Computed values

OOH adsorbed on Rh(111) precovered with 6.0 Cl per nm² (1.01 nm² cell) was studied in optB88-vdW//rev-vdW-DF2 (remark: the same calculation in rev-vdW-DF2 missed its lab check on clean surfaces; an adsorbed state may be short-lived; a bond is so stretched that an adsorbate may be little more than its pieces; includes a transfer of charge that depends on the cell, and is probably overstated), where its change in adsorbate binding energy from the clean surface (positive = weakened, negative = strengthened) equals 0.36 eV. Ru(CO)2 adsorbed on Ru(0001) precovered with 11.8 O per nm² (1.02 nm² cell) was studied in r2SCAN+rVV10//rev-vdW-DF2 (remark: the same calculation in rev-vdW-DF2 missed its lab check on clean surfaces; a ligand is bound by another atom than usual), where its change in adsorbate binding energy from the clean surface (positive = weakened, negative = strengthened) equals 1.42 eV. C2H5 adsorbed on the Mo(110) surface with 2.3 preadsorbed Cp ligands per nm² (1.75 nm² cell) was studied in r2SCAN+rVV10//rev-vdW-DF2 (remark: the same calculation in rev-vdW-DF2 missed its lab check on clean surfaces; the clean surface's cell may differ in width), where its change in adsorbate binding energy from the clean surface (positive = weakened, negative = strengthened) equals 0.14 eV.